DFT results

- orthorhombic InAl2N3 (space group Cmc2_1), +3% biaxial (001) strain at constant perpendicular cell length: DFT (PBE) mean distance to the nearest neighbour 1.990 Å, shortest distance from N to its first shell of neighbours 1.939 Å, longest distance from N to its first shell of neighbours 1.956 Å
- Rb2AgSb (space group Cmcm), +1.6% biaxial strain in the (100) plane, other dimensions held: DFT (PBEsol) mean distance to the nearest neighbour 3.193 Å, shortest distance from Ag to its first shell of neighbours 2.684 Å, longest distance from Ag to its first shell of neighbours 2.684 Å
- NaH6TeO6F (space group R3), -2.4% uniaxial strain along [0001], other dimensions held: DFT (PBE) mean distance to the nearest neighbour 1.202 Å, shortest distance from F to its first shell of neighbours 1.488 Å, longest distance from F to its first shell of neighbours 1.488 Å
- trigonal ordered AlSe0.5S0.5 (space group P-3m1), lattice fixed to that of Ga2SeS: PBE+D3(BJ) mean distance to the nearest neighbour 2.392 Å, mean distance from the Al site to its 4 nearest neighbours 2.433 Å
- Mg2SiO4 (space group Fd-3m), +2% uniaxial strain along [001], other dimensions held: DFT (PBEsol) mean distance to the nearest neighbour 1.791 Å, shortest distance from O to its first shell of neighbours 1.680 Å, longest distance from O to its first shell of neighbours 1.680 Å
- rhombohedral CoAg (space group R-3m), lattice fixed to that of RhCo: DFT (PBE) mean distance to the nearest neighbour 2.610 Å, mean distance from the Ag site to its 12 nearest neighbours 2.626 Å
- monoclinic ordered Cd0.25Zn0.75Se0.75Te0.25 (space group Cm), -3.6% [010] uniaxial strain, lateral dimensions fixed: DFT (PBEsol) mean distance to the nearest neighbour 2.472 Å, shortest distance from Se to its first shell of neighbours 2.429 Å, longest distance from Se to its first shell of neighbours 2.582 Å
- Bi2SeS2, free-standing 2D crystal: DFT (PBE) mean distance to the nearest neighbour 2.683 Å, height between the outermost atoms 3.232 Å, lattice constant a 4.075 Å, lattice constant b 12.12 Å, mean distance from the Bi site to its 3 nearest neighbours 2.789 Å
- γ′-Fe4N (space group Pm-3m): DFT (PBEsol) (remark: doubtful) mean distance to the nearest neighbour 2.025 Å, lattice constant a 3.740 Å, mean distance from the Fe site to its first shell of neighbours 2.386 Å [experiment: a = 3.801 Å (γ, powder, in multiphase product, ammonia at 350 C, X-ray diffraction)]
- CaCu5-type Co5La (space group P6/mmm), +1% [1-100] uniaxial strain, lateral dimensions fixed: DFT (PBEsol) mean distance to the nearest neighbour 2.503 Å, shortest distance from Co to its first shell of neighbours 2.426 Å, longest distance from Co to its first shell of neighbours 2.491 Å
- monoclinic Ta2YLaO8 (space group P2), +1.6% [001] uniaxial strain, lateral dimensions fixed: DFT (PBEsol) mean distance to the nearest neighbour 1.999 Å, shortest distance from Y to its first shell of neighbours 2.305 Å, longest distance from Y to its first shell of neighbours 2.580 Å
- monoclinic NiPtGeSi (space group P2_1/m), +6.75% [001]/[010] shear strain: DFT (PBE) mean distance to the nearest neighbour 2.383 Å, shortest distance from Ni to its first shell of neighbours 2.356 Å, longest distance from Ni to its first shell of neighbours 2.775 Å
- tetragonal SnPb4Se5 (space group I4/mmm), +2.4% biaxial (001) strain at constant perpendicular cell length: DFT (PBEsol) mean distance to the nearest neighbour 3.022 Å, shortest distance from Sn to its first shell of neighbours 2.986 Å, longest distance from Sn to its first shell of neighbours 3.108 Å
- GeSb2Se2Te2, free-standing 2D crystal, -0.75% in-plane biaxial strain: DFT (PBEsol) mean distance to the nearest neighbour 2.838 Å, height between the outermost atoms 10.70 Å, shortest distance from Te to its first shell of neighbours 2.947 Å, longest distance from Te to its first shell of neighbours 3.123 Å
- InGa3Al2As6 (space group P3m1), +1% biaxial strain in the (11-20) plane, other dimensions held: DFT (r2SCAN) mean distance to the nearest neighbour 2.490 Å, shortest distance from In to its first shell of neighbours 2.577 Å, longest distance from In to its first shell of neighbours 2.662 Å
- cubic TlBr (space group Fm-3m), lattice fixed to that of TlI: DFT (PBE) mean distance to the nearest neighbour 3.555 Å, mean distance from the Br site to its 6 nearest neighbours 3.555 Å
- trigonal NbAlC2 (space group P3m1), lattice fixed to that of AlVC2: DFT (PBEsol) mean distance to the nearest neighbour 1.974 Å, mean distance from the Nb site to its first shell of neighbours 2.060 Å
- trigonal Cd3SeTe2 (space group P3m1), -3.6% [0001] uniaxial strain, lateral dimensions fixed: DFT (LDA) mean distance to the nearest neighbour 2.664 Å, shortest distance from Se to its first shell of neighbours 2.579 Å, longest distance from Se to its first shell of neighbours 2.643 Å
- rhombohedral SrCN2 (space group R-3m), lattice fixed to that of CaCN2: DFT (PBE) mean distance to the nearest neighbour 1.541 Å, mean distance from the Sr site to its 6 nearest neighbours 2.487 Å
- Mn2B (space group I4/mcm), on the lattice of Ni2B: DFT (PBEsol) mean distance to the nearest neighbour 2.117 Å, mean distance from the Mn site to its 15 nearest neighbours 2.440 Å
- ZrVSe2Te2 (space group Pm), +4.5% shear strain between [010] and [001]: PBE+D3(BJ) mean distance to the nearest neighbour 2.612 Å, shortest distance from Zr to its first shell of neighbours 2.620 Å, longest distance from Zr to its first shell of neighbours 2.918 Å
- orthorhombic AlNaAsI (space group Fmmm), +1% biaxial (010) strain at constant perpendicular cell length: DFT (PBE) mean distance to the nearest neighbour 2.781 Å, shortest distance from Na to its first shell of neighbours 3.404 Å, longest distance from Na to its first shell of neighbours 3.552 Å
- trigonal Ta5HfC6 (space group P-3m1), +2.4% [0001] uniaxial strain, lateral dimensions fixed: DFT (PBEsol) mean distance to the nearest neighbour 2.244 Å, shortest distance from C to its first shell of neighbours 2.236 Å, longest distance from C to its first shell of neighbours 2.299 Å
- tetragonal In2O3 (space group P-4m2), lattice fixed to that of Gd2O3: DFT (PBEsol) mean distance to the nearest neighbour 2.263 Å, mean distance from the In site to its 6 nearest neighbours 2.304 Å